DFT results

Crystal; Space group; System; Theory; Result
VGe2; No. 70; -; r²SCAN; density of states within about 0.2 eV of the Fermi level 0.629 states/eV per atom
Mn2Ge; No. 194; under +4.5% shear between [0001] and [11-20]; PBEsol+SOC; "density of states within about 0.2 eV of the Fermi level 0.923 states/eV per atom; largest spin moment on one atom 2.684 μB; largest orbital moment on one atom, in size 0.021 μB"